Computed values

Calculations on the band of the antisymmetric deformation of CH3 bonded to Si (2 modes per cell) at the reacting site before the step F* + SiMe3* → SiMe3F (earlier: SiMe3F dissociates at its bond to F) on pristine Mo(110) (1.1 nm² per periodic cell) with GGA-PBEsol (remark: such values missed their lab check in r2SCAN+rVV10) yield an intensity-weighted ⟨ν̃_harm⟩ of 1370 1/cm.
With PBEsol at r2SCAN's lattice, we obtain for the vacancy-P pair (v_Ga–P_N) in alpha-GaN (charge -3, Cs symmetry, local vibrational mode: the highest of 3, in a phonon gap) (remark: its lab check passed, but had no case like this) a harmonic wavenumber of 409 1/cm.
With GGA-PBEsol, we obtain for the band of the umbrella of CH3 bonded to Si (2 modes per cell) at the reacting site before the step O-H* + SiMe3(NMe2) → O-SiMe3* + HNMe2 on α-cristobalite SiO2(101) surface with 2.4 trimethylsiloxy and 2.4 OH groups per nm² (1.6 nm² per periodic cell) (remark: such values missed their lab check in r2SCAN+rVV10; one of several forms of this termination) an intensity-weighted ⟨ν̃_harm⟩ of 1208 1/cm.
Calculations on the band of the bend of GeH bonded to three Si (4 modes per cell) at the reacting site before the step H* + H* → H2(g) (at two top atoms that face each other across a trough (Ge-H and Ge-H)) on Si(110) with a chemisorbed hydrogen overlayer (1.3 nm² per periodic cell) with rev-vdW-DF2 yield an intensity-weighted ⟨ν̃_harm⟩ of 555 1/cm.
With r2SCAN+rVV10, we obtain for the band of the skeletal bend at Hf bonded to six O (mixed with the skeletal bend at Mo bonded to Cl and five O; Mo-O stretch of O bonded to two Hf and Mo; one mode per cell) at the reacting site after the step O-H* + MoO2Cl2 → O-MoO2Cl* + HCl on hydroxylated monoclinic HfO2(001), with 7.6 bridging OH per nm² (1.1 nm² cell) (remark: such values missed their lab check in r2SCAN+rVV10; the product may have lower forms; less sure, as it couples to atoms that were held) a harmonic wavenumber of 631 1/cm and a harmonic wavenumber ν̃ of the deuterated analogue (D instead of H) of 638 1/cm.
Calculations on the H-N pair (H_i–N_P) in zinc-blende GaP (charge +1, C3v symmetry, local vibrational mode: the highest of 4, mainly a stretch of N-H) with PBEsol at r2SCAN's lattice yield a harmonic vibrational frequency (64-site supercell, single k-point) of 3238 1/cm.
With r2SCAN+rVV10, we obtain for the band of the skeletal bend at C bonded to Mo and O (mixed with the skeletal bend at Mo bonded to five C and four Cu; the 2nd highest in wavenumber of 3 such; 4 modes per cell) at the reacting site after the step Mo(CO)6 → Mo(CO)5* + CO* on pristine Cu(111) (0.9 nm² per periodic cell) (remark: such values missed their lab check in r2SCAN+rVV10; the product may have lower forms) an intensity-weighted ⟨ν̃_harm⟩ of 476 1/cm.
Calculations on the band of the skeletal bend at C bonded to O and Ru (mixed with the skeletal bend at Ru bonded to six C and N; 2 modes per cell) at the reacting site after the step Ru(dmbd)(CO)3 → Ru(dmbd)(CO)2* + CO (dmbd = 2,3-dimethylbutadiene) on β-Si3N4(0001) covered with NH2 (6.0 nm⁻²) and NH (6.0 nm⁻²) (1.5 nm² per periodic cell) with GGA-PBEsol (remark: such values missed their lab check in r2SCAN+rVV10; the product may have lower forms; less sure, as it couples to atoms that were held) yield an intensity-weighted ⟨ν̃_harm⟩ of 454 1/cm.
With r²SCAN, we obtain for the N-Al pair (N_O–Al_La) in hexagonal La2O3 (P-3m1) (charge +2, at a 4-fold site of O, C1 symmetry, local vibrational mode: the 5th highest of 5, shared by the defect's Al and N) (remark: its lab check passed, but had no case like this) a harmonic wavenumber of 606 1/cm, a harmonic wavenumber after ¹⁴N → ¹⁵N isotopic substitution at the defect N atom of 595 1/cm and a harmonic wavenumber after ¹⁶O → ¹⁸O isotopic substitution of one oxygen atom 1.78 Å from the defect's aluminum of 602 1/cm.
With r2SCAN+rVV10, we obtain for the band of the antisymmetric Zn-O stretch of O bonded to Al and two Zn (one mode per cell) at the reacting site after the step AlMe2* → AlMe* + Me* (earlier: AlMe3 monomer dissociates at its bond to Me) on bare amorphous InGaZnO4 (1.2 nm² per periodic cell) (remark: such values missed their lab check in r2SCAN+rVV10; one small patch, and a learned potential made the glass; the product may have lower forms) a harmonic wavenumber of 492 1/cm and a harmonic wavenumber ν̃ of the deuterated analogue (D instead of H) of 469 1/cm.
With RPBE at r2SCAN's lattice, we obtain for Ge on Zr's site next to Si on Zr's site in monoclinic ZrO2 (P21/c) (charge 0, C1 symmetry, local vibrational mode: the highest of 2, mainly a stretch of O-Si) (remark: its lab check passed, but had no case like this) a harmonic wavenumber of 914 1/cm.
Calculations on the H-W pair (H_i–W_Hf) in hafnium zirconium oxide HfZrO4 (Pc) (polar orthorhombic phase, Hf and Zr in alternate (001) planes, charge +1, C1 symmetry, local vibrational mode: the highest of 3, mainly a stretch of O-H) with PBEsol at r2SCAN's lattice yield a harmonic wavenumber of 3357 1/cm.
Calculations on the Ti-C pair (Ti_Mo–C_S) in molybdenite (MoS2) (P63/mmc) (2H polytype, at the measured lattice, charge 0, Cs symmetry, local vibrational mode: the 3rd highest of 3) with HSE (remark: may lie within the host's longitudinal optical band) yield a harmonic wavenumber of 516 1/cm.
With r²SCAN, we obtain for a substitutional vanadium impurity at the Si site paired with a substitutional Mg impurity at the Si site in 4H-SiC (4H polytype, charge -1, Cs symmetry, local vibrational mode: the 2nd highest of 5, mostly of atoms other than the defect's Mg, in a phonon gap) (remark: its lab check passed, but had no case like this; the structure may be metastable in r2SCAN) a harmonic wavenumber of 714 1/cm and a harmonic vibrational wavenumber after ²⁴Mg → ²⁶Mg substitution of the defect Mg atom of 714 1/cm.
Calculations on a gain peak (mostly the O-H stretch of weakly hydrogen-bonded OH bonded to Al) in the infrared difference spectrum (after less before, reacting groups only, field normal to the surface, 20 cm-1 line width) of the step O-H* + SiMe3(NMe2) → O-SiMe3* + HNMe2 on AlN(10-10), with one OH on each top Al and one H on each top N (0.9 nm² cell) with r2SCAN+rVV10 (remark: the product may have lower forms) yield a harmonic wavenumber of 3813 1/cm.
Calculations on the band of the bend of CH bonded to two C and Pt (mixed with the C-C stretch of CH bonded to two C and Pt; the highest in wavenumber of 6 such; one mode per cell) at the reacting site after the step Pt(MeCp)Me3 → C9H15Pt* + H* (Pt(MeCp)Me3 dissociates at a C-H bond of the ring's methyl) on Ir(111) with a (2×2) O adlayer at quarter-monolayer coverage in fcc hollows (1.0 nm² per periodic cell) with r2SCAN+rVV10 (remark: such values missed their lab check in r2SCAN+rVV10; the product may have lower forms) yield a harmonic wavenumber of 1380 1/cm and a harmonic wavenumber ν̃ of the deuterated analogue (D instead of H) of 1268 1/cm.
Calculations on the Si-N pair (Si_In–N_O) in bixbyite In2O3 (Ia-3) (charge +4, C1 symmetry, local vibrational mode: the highest of 6 found about its light atoms, shared by the defect's Si and N) with RPBE at r2SCAN's lattice (remark: its lab check passed, but had no case like this; the defect has a further local mode, which wasn't calculated) yield a harmonic wavenumber of 962 1/cm.
With GGA-PBEsol, we obtain for the band of the C-C stretch of CH3 bonded to C (mixed with the skeletal bend at C bonded to three C and Pt; skeletal bend at Pt bonded to seven C and two Ru; one mode per cell) at the reacting site after the step Pt(MeCp)Me3 → Pt(MeCp)Me2* + Me* on Ru(0001), with a quarter layer of O in hcp hollows (2×2) (1.0 nm² per periodic cell) (remark: such values missed their lab check in r2SCAN+rVV10; the product may have lower forms) a harmonic wavenumber of 621 1/cm.
Calculations on the band of the symmetric Ge-F stretch of F bonded to two Ge (6 modes per cell) on fluorinated rutile GeO2(110), with 5.6 terminal F and 5.6 bridging F per nm² (1.1 nm² per periodic cell) with rev-vdW-DF2 (remark: such values missed their lab check in r2SCAN+rVV10) yield an intensity-weighted ⟨ν̃_harm⟩ of 515 1/cm.
Calculations on the band of the symmetric Sn-F stretch of F bonded to two Sn (6 modes per cell) on fluorinated rutile SnO2(110), with 4.7 terminal F and 4.7 bridging F per nm² (1.3 nm² cell) with rev-vdW-DF2 (remark: such values missed their lab check in r2SCAN+rVV10) yield an intensity-weighted ⟨ν̃_harm⟩ of 447 1/cm.
With r²SCAN, we obtain for the H-H pair (H_i–H_i) in rhombohedral perovskite AlLaO3 (charge +2, Ci symmetry, local vibrational mode: the highest of 5, shared by the defect's H and H) a harmonic wavenumber of 3432 1/cm and a harmonic vibrational frequency of the doubly deuterated defect (both H → D) of 2498 1/cm.
Calculations on the band of the symmetric N-H stretch of NH2 bonded to N and Rh (one mode per cell) at the reacting site after the step N2H4 → NHNH2* + H* (N2H4 dissociates at a bond to H) on pristine Rh(111) (1.0 nm² per periodic cell) with r2SCAN+rVV10 (remark: such values missed their lab check in r2SCAN+rVV10; the product may have lower forms) yield a harmonic wavenumber of 3358 1/cm, a fundamental frequency in the Morse oscillator model of 3187 1/cm and a harmonic wavenumber ν̃ of the deuterated analogue (D instead of H) of 2421 1/cm.
With RPBE at r2SCAN's lattice, we obtain for C on O's site next to C on O's site in beta-Ga2O3 (C2/m) (charge +1, at a 3-fold site of O, Ci symmetry, local vibrational mode: the only one, mainly a stretch of C-C) (remark: its lab check passed, but had no case like this) a harmonic wavenumber of 1609 1/cm.
With GGA-PBEsol, we obtain for the band of the bend of OH bonded to two Al (the 3rd highest in wavenumber of 3 such; one mode per cell) at the reacting site after the step O-H* + O-Hf(OH)3* → (O)2Hf(OH)2* + H2O (earlier: HfCl4 binds at O-H and loses Cl as HCl, then H2O replaces the grafted group's Cl with OH, releasing HCl (three times)) on hydroxylated α-Al2O3(0001) surface with 15.3 bridging OH groups per nm² (1.4 nm² per periodic cell) (remark: such values missed their lab check in r2SCAN+rVV10; the product may have lower forms; less sure, as it couples to atoms that were held) a harmonic wavenumber of 881 1/cm.